Simulation summary

| formula | space group | system | method | remark | result |
|---|---|---|---|---|---|
| alpha-quartz GeO₂ | - | Hf–Hf complex (HfGe–HfGe), charge +1, spin 1/2, about C1 symmetry, nucleus: O with 1 Ge at 1.74 Å and 1 Hf at 1.94 Å, 2.54 Å from the atom with the most spin | PBEsol on HSE06 geometries | a lower, rearranged state exists | ¹⁷O hyperfine coupling (Axx + Ayy + Azz)/3 -15.1 MHz; ¹⁷O anisotropic HFCC A_aniso (A∥ = A_iso + 2A_aniso) -25.6 MHz; ¹⁷O quadrupolar coupling constant CQ -4.14 MHz; atomic spin population (Voronoi partitioning) 0.162 electrons |
| low quartz (SiO₂) | - | Zr–O complex (Zr_Si–Oᵢ), charge -1, spin 1/2, about C1 symmetry, nucleus: O with 2 Si at 1.59 to 1.62 Å, 2.57 Å from the atom with the most spin | r2SCAN on HSE06 geometries | in a test radical the isotropic part was over 25% off the all-electron value | ¹⁷O hyperfine coupling (Axx + Ayy + Azz)/3 -17.1 MHz; ¹⁷O anisotropic HFCC A_aniso (A∥ = A_iso + 2A_aniso) -3.63 MHz |
| corundum (Al₂O₃) | - | C–Mg complex (CAl–MgAl), charge +3, spin 3/2, about C1 symmetry, nucleus: O with 3 Al at 1.87 to 2.01 Å, 2.75 Å from the atom with the most spin | HSE06 hybrid DFT | the ground state is unsure | ¹⁷O hyperfine coupling (Axx + Ayy + Azz)/3 -18.3 MHz; ¹⁷O anisotropic HFCC A_aniso (A∥ = A_iso + 2A_aniso) -37.0 MHz; ¹⁷O quadrupolar coupling constant CQ -11.0 MHz; asymmetry of the EFG tensor 0.19; atomic spin population (Voronoi partitioning) 0.719 electrons; spin-up minus spin-down s occupation in the atom's PAW sphere 0.012 electrons |
| β-Ga₂O₃ | - | Be–Zr complex (BeGa–ZrGa), charge +1, spin 1/2, on the Ga site with 4 O at a mean 1.84 Å and the Ga site with 6 O at a mean 2.00 Å, about C1 symmetry, nucleus: O with 1 Be at 1.60 Å and 2 Ga at 1.83 to 1.94 Å, 2.66 Å from the atom with the most spin | HSE06 hybrid DFT | - | ¹⁷O hyperfine coupling (Axx + Ayy + Azz)/3 -3.28 MHz; ¹⁷O anisotropic HFCC A_aniso (A∥ = A_iso + 2A_aniso) -4.38 MHz; ¹⁷O quadrupolar coupling constant CQ 5.56 MHz; asymmetry of the EFG tensor 0.43; atomic spin population (Voronoi partitioning) 0.023 electrons; spin-up minus spin-down s occupation in the atom's PAW sphere 0.001 electrons |
| monoclinic ZrO2 | P21/c | C on O's site next to Mg on Zr's site, charge 0, spin 1, on the O site with 3 Zr at a mean 2.09 Å, about C1 symmetry, nucleus: O with 4 Zr at 2.11 to 2.32 Å, 2.61 Å from the atom with the most spin | r2SCAN on HSE06 geometries | in a test radical the isotropic part was over 25% off the all-electron value | ¹⁷O hyperfine coupling (Axx + Ayy + Azz)/3 -14.6 MHz; ¹⁷O anisotropic HFCC A_aniso (A∥ = A_iso + 2A_aniso) -3.23 MHz |
| cubic Y₂O₃ | - | F–Ge complex (FO–GeY), charge -1, spin 1/2, on the Y site with 6 O at a mean 2.28 Å, about C1 symmetry, nucleus: O with 3 Y at 2.18 to 2.20 Å, 3.18 Å from the atom with the most spin | DD-PBE0 on HSE06 geometries | - | ¹⁷O hyperfine coupling (Axx + Ayy + Azz)/3 -11.3 MHz; ¹⁷O anisotropic HFCC A_aniso (A∥ = A_iso + 2A_aniso) -2.69 MHz; ¹⁷O quadrupolar coupling constant CQ 0.77 MHz; atomic spin population (Voronoi partitioning) 0.026 electrons |
| HfZrO₄ | Pc | C–Si complex (CO–SiHf), polar orthorhombic phase, Hf and Zr in alternate (001) planes, charge -1, spin 1/2, on the O site with 2 Hf and 2 Zr at a mean 2.19 Å, about C1 symmetry, nucleus: O with 2 Hf at 2.07 to 2.12 Å and 1 Zr at 2.14 Å, 4.39 Å from the atom with the most spin | DD-PBE0 on HSE06 geometries | this charge is never the stable one | ¹⁷O hyperfine coupling (Axx + Ayy + Azz)/3 -8.71 MHz; ¹⁷O anisotropic HFCC A_aniso (A∥ = A_iso + 2A_aniso) -2.30 MHz; ¹⁷O quadrupolar coupling constant CQ 1.67 MHz; atomic spin population (Voronoi partitioning) 0.013 electrons |
| rutile TiO₂ | - | substitutional Tc on the Ti site (TcTi), charge +1, spin 1, about C2 symmetry, nucleus: O with 2 Ti at 1.94 Å and 1 Tc at 2.04 Å, 2.04 Å from the atom with the most spin | HSE06 hybrid DFT | - | ¹⁷O hyperfine coupling (Axx + Ayy + Azz)/3 1.25 MHz; ¹⁷O anisotropic HFCC A_aniso (A∥ = A_iso + 2A_aniso) -1.81 MHz; ¹⁷O quadrupolar coupling constant CQ -2.76 MHz; asymmetry of the EFG tensor 0.54; atomic spin population (Voronoi partitioning) 0.024 electrons; site-projected net spin of p character (PAW sphere) 0.006 electrons |
| antiferrodistortive SrTiO₃ | - | Mg–H complex (Mg_Ti–Hᵢ), charge 0, spin 1/2, about C1 symmetry, nucleus: O with 2 Ti at 1.95 to 1.98 Å and 3 Sr at 2.61 to 2.77 Å, 2.68 Å from the atom with the most spin | PBEsol on HSE06 geometries | this charge is never the stable one; some of the distortion may be the host's own | ¹⁷O hyperfine coupling (Axx + Ayy + Azz)/3 -4.68 MHz; ¹⁷O anisotropic HFCC A_aniso (A∥ = A_iso + 2A_aniso) -11.3 MHz; ¹⁷O quadrupolar coupling constant CQ -1.04 MHz; atomic spin population (Voronoi partitioning) 0.072 electrons |
| rutile SnO₂ | - | substitutional W on the Sn site (WSn), charge +1, spin 1/2, about D2h symmetry, nucleus: O with 1 W at 1.99 Å and 2 Sn at 2.10 to 2.11 Å, 1.99 Å from the atom with the most spin, mean of 4 alike | DD-PBE0 on HSE06 geometries | sensitive to the k-mesh | ¹⁷O hyperfine coupling (Axx + Ayy + Azz)/3 2.38 MHz; ¹⁷O anisotropic HFCC A_aniso (A∥ = A_iso + 2A_aniso) -2.91 MHz; ¹⁷O quadrupolar coupling constant CQ 4.01 MHz; atomic spin population (Voronoi partitioning) 0.033 electrons |
| m-HfO₂ | - | C–Zr complex (CO–ZrHf), charge -1, spin 1/2, on the O site with 4 Hf at a mean 2.20 Å, about C1 symmetry, nucleus: O with 4 Hf at 2.15 to 2.23 Å, 2.68 Å from the atom with the most spin | DD-PBE0 on HSE06 geometries | this charge is never the stable one | ¹⁷O hyperfine coupling (Axx + Ayy + Azz)/3 -11.4 MHz; ¹⁷O anisotropic HFCC A_aniso (A∥ = A_iso + 2A_aniso) -5.45 MHz; ¹⁷O quadrupolar coupling constant CQ -0.70 MHz; atomic spin population (Voronoi partitioning) 0.034 electrons |
| hexagonal La₂O₃ | P3̄m1 | Y–Zr complex (YLa–ZrLa), charge 0, spin 1/2, about Cs symmetry, nucleus: O with 1 Zr at 2.12 Å, 1 Y at 2.25 Å and 2 La at 2.43 Å, 2.12 Å from the atom with the most spin | r2SCAN on HSE06 geometries | this charge is never the stable one; in a test radical the isotropic part was over 25% off the all-electron value | ¹⁷O hyperfine coupling (Axx + Ayy + Azz)/3 -6.08 MHz; ¹⁷O anisotropic HFCC A_aniso (A∥ = A_iso + 2A_aniso) -4.72 MHz |
| ZnO | - | substitutional Rh on the Zn site (RhZn), charge 0, spin 3/2, about C3v symmetry, nucleus: O with 4 Zn at 1.96 to 1.98 Å, 4.99 Å from the atom with the most spin, mean of 3 alike | r2SCAN on HSE06 geometries | in a test radical the isotropic part was over 25% off the all-electron value | ¹⁷O hyperfine coupling (Axx + Ayy + Azz)/3 -1.24 MHz; ¹⁷O anisotropic HFCC A_aniso (A∥ = A_iso + 2A_aniso) -0.23 MHz |
| MgO | - | N–H complex (N_O–Hᵢ), charge +1, spin 1/2, about Cs symmetry, nucleus: O with 6 Mg at 2.10 to 2.16 Å and 1 H at 2.15 Å, 2.91 Å from the atom with the most spin, mean of 2 alike | HSE06 hybrid DFT | - | ¹⁷O hyperfine coupling (Axx + Ayy + Azz)/3 -2.47 MHz; ¹⁷O anisotropic HFCC A_aniso (A∥ = A_iso + 2A_aniso) -3.91 MHz; ¹⁷O quadrupolar coupling constant CQ 0.74 MHz; asymmetry of the EFG tensor 0.69; atomic spin population (Voronoi partitioning) 0.021 electrons; site-projected net spin of p character (PAW sphere) 0.018 electrons |
| zircon-type HfSiO₄ | - | La–vacancy complex (LaHf–VO), charge -2, spin 1/2, about Cs symmetry, nucleus: O with 1 Si at 1.70 Å and 2 Hf at 2.09 to 2.28 Å, 2.28 Å from the atom with the most spin | HSE06 hybrid DFT | - | ¹⁷O hyperfine coupling (Axx + Ayy + Azz)/3 14.4 MHz; ¹⁷O anisotropic HFCC A_aniso (A∥ = A_iso + 2A_aniso) 0.80 MHz; ¹⁷O quadrupolar coupling constant CQ -2.46 MHz; asymmetry of the EFG tensor 0.68; atomic spin population (Voronoi partitioning) 0.006 electrons; spin-up minus spin-down s occupation in the atom's PAW sphere -0.002 electrons |
| h-BN | P63/mmc | O on N's site next to interstitial H, at the measured lattice, charge +1, spin 1/2, about Cs symmetry, nucleus: O with 3 B at 1.47 to 1.55 Å, part of the defect, 2.21 Å from the atom with the most spin | PBEsol on HSE06 geometries | - | ¹⁷O hyperfine coupling (Axx + Ayy + Azz)/3 -28.0 MHz; ¹⁷O anisotropic HFCC A_aniso (A∥ = A_iso + 2A_aniso) -6.41 MHz; ¹⁷O quadrupolar coupling constant CQ 5.23 MHz; atomic spin population (Voronoi partitioning) 0.038 electrons |